Formula  Space group  System  Functional  Remark  Result
4H-SiC  P63mc  C on Si's site next to P on Si's site, on the quasi-cubic site of Si and the quasi-cubic site of Si, net spin 0 μB at charge +1 and 1 μB at charge 0  DFT-r2SCAN  one charge is never the lowest (negative U); this method missed its lab check  transition level above valence band (+1/0) 2.46 eV; transition level below conduction band (+1/0) 0.15 eV
InSb (F-43m) with Ge replacing 3.12% of the In atoms (4.5×10²⁰ cm⁻³)  -  periodically repeated neutral impurity, at the pure host's r2SCAN+rVV10 lattice constants, SOC not included  TASK on r2SCAN geometries  not checked against measurements  number of free electrons per dopant 1
splitting of SiF3-Si(SiH3)(GeH3)2 (a cluster standing in for SiGe) at its Si-Si bond by HF in water  -  1 M etchant, 3 more waters treated explicitly, associative channel  PBE0-D3(BJ)/SMD//B3LYP-D4  this method missed its lab check; B3LYP-D4 and ωB97M-V disagree, so the saddle may be misplaced; a lower path may exist  Gibbs energy barrier at 25 °C (largest rise from the reactants or any minimum reached first) 86.3 kJ/mol; log10 of the Eyring rate per bond in s⁻¹ (25 °C, 1 mol/L of etchant) -2.3
bare Ir(111)  -  ordered monolayer of the alcohol C4H10O (R-OH → RO* + ½ H2, R = butyl), 3.93 molecules per nm², 1 per cell  BEEF-vdW on rev-vdW-DF2 geometries  not checked against measurements; a thicker slab probably binds a little more strongly  reaction energy per molecule (from the uncoated surface and the gas, negative if favourable) 0.12 eV
monoclinic hafnia  #14  tin–tungsten complex (Sn_Hf–W_Hf), lowest formation energy configuration for each q  DFT-r2SCAN  not checked against measurements  relaxation volume (charge +1, Fermi level at the valence band top) -3.7 Å³; relaxation volume (charge +1, Fermi level at the conduction band bottom) -2.8 Å³
monoclinic zirconium dioxide  #14  chlorine–gallium complex (Cl_O–Ga_Zr), charge +1, spin 1/2, on the O site with 3 Zr at a mean 2.09 Å, about C1 symmetry, nucleus: O with 1 Ga at 1.89 Å and 2 Zr at 2.10 to 2.13 Å, 2.72 Å from the atom with the most spin  DFT-HSE06  this charge is never the stable one  principal ¹⁷O hyperfine value (smallest in size) 0.40 MHz; principal ¹⁷O hyperfine value (middle in size) 0.56 MHz; principal ¹⁷O hyperfine value (largest in size) -12.1 MHz; core-polarization part of the isotropic ¹⁷O hyperfine coupling 3.29 MHz
amorphous oxide with a metal composition of In:Ga:Zn = 10:1:1  -  O atom (bonded to 4 In at 2.15 to 2.56 Å), quenched, defect-free, sample ID 7  LAK on r2SCAN geometries  such values missed their lab check; a learned potential made the glass  quadrupole coupling C_Q of ¹⁷O 4.52 MHz
monoclinic gallium(III) oxide  -  titanium–oxygen complex (Ti_Ga–O_i), charge 0, spin 1/2, on the Ga site with 6 O at a mean 2.00 Å, about C1 symmetry, nucleus: O with 3 Ga at 1.84 to 1.93 Å, 2.24 Å from the atom with the most spin  DFT-HSE06  this charge is never the stable one  isotropic ¹⁷O hyperfine coupling a -31.8 MHz; axial ¹⁷O hyperfine coupling b (A∥ = a + 2b) -16.3 MHz; quadrupole coupling eQVzz/h of ¹⁷O 5.21 MHz; field-gradient asymmetry η 0.34; net spin on the atom (in its Voronoi cell) 0.089 electrons; net s spin on the atom (in its PAW sphere) 0.004 electrons
rhombohedral indium gallium zinc oxide (ZnInGaO4)  #160  scandium replacing gallium (Sc_Ga), ordered structure, neutral charge state, defect concentration 1×10²⁰ cm⁻³  PBEsol (partly with r2SCAN force constants) + T-matrix and Boltzmann transport  the same calculation in r2SCAN missed its lab check; the real, disordered material conducts heat much less well  mean phonon-defect scattering rate (2 THz) 0.68 ns⁻¹
gas-phase formation of Pt(HCOO)(CH3)(CO)2 and CH4 from Pt(CH3)2(CO)2 and HCOOH by protonolysis  -  -  CCSD(T)//ωB97X-D3(BJ)  the same calculation in ωB97M-V missed its lab check on transition metals' reaction enthalpies  reaction enthalpy at 298 K -59.9 kJ/mol
lone Al adatom on an octahedrally coordinated (1T) SnS2 monolayer  -  -  DFT-PBEsol  the same calculation in r2SCAN+rVV10 missed its lab check on metal adatoms  adsorption energy from the free atom (negative if bound) -3.990 eV
the reaction AlH3(N(CH3)3)* → AlH2(N(CH3)3)* + H* on Al-terminated Al3Ta(110) precovered with 17.2 Al per nm²  -  1.4 nm² cell  harmonic transition-state theory on RPBE//rev-vdW-DF2  may be too fast, as any rise to the separated fragments isn't counted  log10 of the forward rate constant in s⁻¹ (200 °C) 9.5; log10 of the forward rate constant in s⁻¹ (300 °C) 10.2; log10 of the forward rate constant in s⁻¹ (400 °C) 10.7; log10 of the reaction probability per collision from the gas (300 °C) -7.8
near-interface Ga dangling bond (3 × N back bonds) with NH2 added, Si3N4 on polar Al0.25Ga0.75N faces  -  in Al0.25Ga0.75N, 0.6 Å from the metal-polar Al0.25Ga0.75N(0001)/Si3N4 interface (no. 1)  DFT-HSE06  one site in one model; a metastable level; the glass itself may hold the carrier; a lower structure may be missing; the passivant also bonds to other atoms; the carrier is trapped on other atoms nearby; its depth differs with its charge; this method missed its lab check  transition level above valence band of Al0.25Ga0.75N (+2/+1) 0.89 eV; transition level above valence band of Al0.25Ga0.75N (+2/0) 0.76 eV; transition level above valence band of Al0.25Ga0.75N (+1/0) 0.63 eV
SiMe3(NMe2) adsorbed on bare β-Si3N4(10-10)  -  coverage 0.76 per nm², intact  rev-vdW-DF2//r2SCAN+rVV10  not checked against measurements; a bond of the surface opens  adsorption energy (negative if bound) -2.92 eV
amorphous In-Zn mixed oxide with a molar In-to-Zn ratio of 5:1  -  O atom (bonded to 3 In; to 4 In without the defect; 3.72 Å from the defect) at interstitial H (charge -1; as a hydroxyl; nearest metals In at 2.4 Å, In at 2.7 Å, In at 2.8 Å, In at 2.8 Å and Zn at 3.2 Å)  LAK on r2SCAN geometries  such values missed their lab check; a learned potential made the glass; it may ionize in a larger cell; metals trap two of the electrons, and in HSE06 such forms are almost never as stable as charge +1; includes a lasting rearrangement of the glass  quadrupole coupling C_Q of ¹⁷O 4.29 MHz
cubic nickel disilicide (NiSi2)  #225  migration of the rhodium interstitial  RPBE on r2SCAN geometries  not checked against measurements  migration barrier (in all three dimensions) 2.50 eV; solution energy at the highest saddle (against bulk Rh) 2.61 eV
PH3 adsorbed on bare GaP(110)  -  coverage 0.80 per nm², intact  rev-vdW-DF2//r2SCAN+rVV10  the same calculation in r2SCAN+rVV10 missed its lab check  adsorption energy (negative if bound) -0.74 eV
reaction Ti(CH3)2Cp2* → Ti(CH3)Cp2* + CH3* on Si-terminated C54-TiSi2(111) precovered with 7.7 CH3 per nm²  -  1.82 nm² surface supercell  harmonic transition-state theory on optB88-vdW//rev-vdW-DF2  the same calculation in rev-vdW-DF2 missed its lab check on clean surfaces' barriers; the surface itself rearranges; may be too fast, as any rise to the separated fragments isn't counted  log10 of the forward rate constant in s⁻¹ (200 °C) -0.7; log10 of the forward rate constant in s⁻¹ (300 °C) 1.5; log10 of the forward rate constant in s⁻¹ (400 °C) 3.1; log10 of the reaction probability per collision from the gas (300 °C, if the layer doesn't block it) -9.2
theta-aluminum oxide  #12  hafnium–hafnium complex (Hf_Al–Hf_Al), lowest formation energy configuration for each q  DFT-r2SCAN  not checked against measurements  transition level above valence band (+1/0) 4.38 eV; pressure coefficient of the transition level's height above the valence band (+1/0) -7 meV/GPa; pressure coefficient of the transition level's depth below the conduction band (+1/0) 52 meV/GPa
a-SiO2 with 4.1 surface OH sites per nm²  -  band of the bend of CH bonded to two C and Ru (mixed with the C-C stretch of CH bonded to two C and Ru; the highest in wavenumber of 4 such; 2 modes per cell) at the reacting site before the step O-H* + O-Ru(C5H5)* → (O)2Ru* + CpH (earlier: RuCp2 binds at O-H and loses Cp as CpH), 1.5 nm² supercell  DFT-PBEsol  such values missed their lab check in r2SCAN+rVV10; one small patch, and a learned potential made the glass  harmonic wavenumber (intensity-weighted mean) 1381 cm-1
aqueous cleavage of the Si-O bond of Si(OH)3-OAl(OH)3⁻ (a cluster model of a silicate of Al) by water (helped by H3PO4)  -  1 M etchant, 3 more waters treated explicitly, associative channel  ωB97M-V/C-PCM//B3LYP-D4  this method missed its lab check; the change with temperature is unreliable; the metal has fewer neighbors than in many solids, so may react far more easily than its film; the metal may hold too few waters; forms with a further bridge, which can be much lower, were left out  log10 of the Eyring rate per bond in s⁻¹ (80 °C, 1 mol/L of etchant) 2.6; log10 of the Eyring rate per bond in s⁻¹ (160 °C, 1 mol/L of etchant) 2.2
ZnO in the rock-salt structure with Be occupying 1 of the 16 Zn sites in the cell  -  stress-free R3m reference state, axes apc ≤ bpc ≤ cpc, monodomain at 0 K, fixed-strain boundary conditions  r2SCAN+rVV10 with PBEsol's Born charges and ε∞  this method missed its lab check  mean static permittivity 21.9; static permittivity along a 21.9; static permittivity along b 21.9; static permittivity along c 21.9
slab of Ge(111) whose top-layer atoms are each capped with one H  -  etch step (*Ge)SiF3 + HF(g) → *GeH + SiF4(g) (HF breaking the last Si-Ge back bond), 1.25 nm² supercell  r2SCAN+rVV10  not checked against measurements  adsorption energy before reaction (negative if bound) -0.25 eV; reaction energy (from the separated reactants to the separated products) -1.13 eV; reaction energy (from the separated reactants to the adsorbed products, before desorption) -1.31 eV; desorption energy of the gaseous product 0.18 eV
amorphous In-Ga mixed oxide with a molar In-to-Ga ratio of 1:1  -  O atom (bonded to 2 In and 1 Ga; 3.92 Å from the defect) at interstitial H (charge +1; as a hydroxyl; nearest metals Ga at 2.3 Å, Ga at 2.4 Å, Ga at 2.7 Å, Ga at 2.8 Å and In at 2.9 Å)  DFT-r2SCAN  such values missed their lab check; a learned potential made the glass  quadrupole coupling C_Q of ¹⁷O 4.43 MHz; field-gradient asymmetry η 0.79